Simulation summary

formula & case & functional & remark & result \\
\hline
isolated Nb⁰–Cd⁰ atom pair & lowest electronic state found, relative to the separate atoms & scalar-relativistic r2SCAN & not checked against measurements & interaction potential at an internuclear distance of 0.7 Å 969.8 eV; interaction potential at an internuclear distance of 0.8 Å 571.5 eV; interaction potential at an internuclear distance of 0.9 Å 345.3 eV; interaction potential at an internuclear distance of 1 Å 216.4 eV; interaction potential at an internuclear distance of 1.1 Å 140.0 eV; interaction potential at an internuclear distance of 1.2 Å 92.81 eV \\
clean monoclinic HfO2(001) & ordered monolayer of the thiol C8H18S (R-SH → RS* + H*, R = octyl, H* on a surface anion) & rev-vdW-DF2 & this kind of calculation missed its lab check; at one density or more, includes a rearrangement of the surface & energetically most favourable coverage on a per-molecule basis, of 2.53 and 3.79 2.53 molecules/nm² \\
gaseous SiF2(NHtBu) & name: (tert-butylamido)difluorosilicon & PBE0-D3(BJ)//ωB97X-D3(BJ) & not checked against measurements & vertical ionization energy 8.30 eV; adiabatic IP 7.10 eV; vertical electron affinity 0.77 eV; EA_ad 1.59 eV; first VDE of the corresponding monoanion 2.43 eV \\
appearance of Cl⁺ from gaseous SbCl3(PH3) under electron impact (co-products: SbCl2(PH3) + 2 e⁻) & - & PBE0-D3(BJ)//ωB97X-D3(BJ) & not checked against measurements & 0 K thermochemical threshold energy 16.36 eV \\
otherwise H-covered Si(001)-2×1 & band of the rock of GeH3 bonded to Ge (2 modes per cell) at the reacting site after the step GeH4(g) → GeH3* + H* (at the two atoms of one dimer (bare Ge and bare Ge)), 2.4 nm² cell & DFT (PBEsol) & the product may have lower forms & intensity-weighted mean harmonic frequency 439 cm^-1 \\
F-terminated Si0.5Ge0.5(100)-(2×1) surface with one F per dimer atom & etch step (*Ge)2(*SiF)GeF + HF(g) → (*Ge)2GeF2 + *SiHF (HF breaking the Ge-Si dimer bond), 1.22 nm² cell & r2SCAN+rVV10 & one random arrangement of the alloy & zero-point correction to the activation barrier from the adsorbed state -0.08 eV; ZPVE correction to the saddle-point energy relative to isolated reactants 0.00 eV; zero-point energy change upon adsorption prior to reaction 0.08 eV; zero-point energy correction to the reaction energy, from separated reactants to product 0.02 eV \\
CH3NCH(O)O on the (111) surface of copper & - & rev-vdW-DF2 & some starts fell apart, so it may be short-lived & nearest-neighbour N_ads–Cu_surf distance 2.06 angstrom; nearest-neighbour C_ads–Cu_surf distance 2.31 angstrom; nearest-neighbour O_ads–Cu_surf distance 2.05 angstrom; longest C–H bond in the adsorbed species 1.11 angstrom; longest C–N bond in the adsorbed species 1.49 angstrom; longest C–O bond in the adsorbed species 1.44 angstrom \\
an O vacancy near the interface of amorphous Al2O3 on amorphous InGaZnO4 & 6.6 Å into the amorphous InGaZnO4 from interface 2, total charge +2, reaction: H in the O vacancy + H on a nearby anion → the vacancy + H2 & hybrid DFT (HSE06) & one path at one site in one model; the reactants have a lower arrangement; not checked against measurements & forward barrier height 0.36 eV; reaction energy, ΔE -0.32 eV \\
P42/nmc tetragonal ZrO2, Mg on 6.25% of cation sites, compensating O vacancies on 3.12% of O sites & clamped to the polar phase's (111) plane at +2% biaxial strain, in its own lowest orientation, one quasi-random Zr30Mg2O62 cell & DFT (r2SCAN) & not checked against measurements; the tetragonal cell is distorted, and is tetragonal only on average & shortest axis of the pseudocubic unit cell 5.122 angstrom; intermediate pseudocubic lattice parameter 5.128 angstrom; length of the longest pseudocubic cell edge 5.228 angstrom \\
CH2CC adsorbed on the Mo/N-terminated (001) surface of β-Mo2N & - & rev-vdW-DF2 & the program warned about an electronic state & nearest-neighbour C_ads–Mo_surf distance 2.12 angstrom; longest C-C bond length in the adsorbate 1.42 angstrom; longest C–H bond in the adsorbed species 1.10 angstrom \\
CH4 adsorbate on a distorted, bare cubic TaN(100) slab & coverage 0.65 per nm², intact & r2SCAN+rVV10 & this method missed its lab check; the thin slab distorts; the surface is metastable, as it has a lower form & binding energy to the surface (negative if bound) -0.25 eV \\
H-covered Si(001)-2×1, with one P atom as the first atom's partner in its dimer & reaction H* + H* → H2(g) (recombinative desorption) at neighbouring atoms of two dimers in one row (Si-H and Si-H), no H on P, 2.36 nm² cell & transition-state theory on r2SCAN+rVV10 & this method missed its lab check on barriers & base-10 logarithm of the barrier-crossing rate constant in s⁻¹ at 400 °C -3.0; base-10 logarithm of the barrier-crossing rate constant in s⁻¹ at 600 °C 0.9; base-10 logarithm of the barrier-crossing rate constant in s⁻¹ at 800 °C 3.5; base-10 logarithm of the barrier-crossing rate constant in s⁻¹ at 1000 °C 5.2 \\
amorphous In-Ga-Zn oxide (In:Ga:Zn = 5:1:6) & O atom (bonded to 4 In; 3.56 Å from the defect) at an O vacancy (charge +2; the missing O was bonded to 4 In; nearest metals In at 1.7 Å, In at 2.1 Å, In at 2.3 Å, In at 2.5 Å and Zn at 3.2 Å) & HSE06 on r2SCAN geometries & such values missed their lab check; a learned potential made the glass; includes a lasting rearrangement of the glass & electric quadrupole coupling constant C_Q of the O-17 nucleus 3.64 MHz \\
gas-phase ion-pair formation e⁻ + AlCl3(NHMe2) → AlCl3⁻ + HNMe2⁺ + e⁻ & - & B2GP-PLYP-D3(BJ)//ωB97X-D3(BJ) & not checked against measurements & 0 K thermochemical threshold energy 8.75 eV \\
the aqueous reaction CH3C(O)OOH + H15FSi10 (SMILES F[SiH]1[SiH]2[SiH2][SiH]3[SiH2][SiH]([SiH2]2)[SiH2][SiH]1[SiH2]3) → CH3COOH + H15FOSi10 (SMILES F[SiH]1O[SiH]2[SiH2][SiH]3[SiH2][SiH]([SiH2]2)[SiH2][SiH]1[SiH2]3) & undissociated molecules at 1 mol/L in pure water, no explicit solvent & DLPNO-CCSD(T)/CBS//B3LYP-D4 plus ωB97M-V/SMD solvation & checked against only a few measurements & Gibbs free energy of reaction at 25 °C -506.6 kJ/mol \\
atomic H adsorbed on Mo(110) precovered with 14.3 O per nm² & 1.12 nm² cell & rev-vdW-DF2 & the layer rearranges into a higher form than its reference, and a lower one may exist; an adsorbed atom has sunk below the surface; the search may have missed a lower arrangement of the layer & nearest-neighbour H_ads–Mo_surf distance 1.84 angstrom \\